{"compound": "Cr4Se5S3", "space_group": "Cm", "method": "TASK", "m_h* (harmonic average over directions) [mₑ]": 1.877}
{"compound": "Li3AgBr4", "space_group": "I-42m", "method": "DFT-PBEsol", "remark": "doubtful", "m_h* (harmonic average over directions) [mₑ]": 1.280}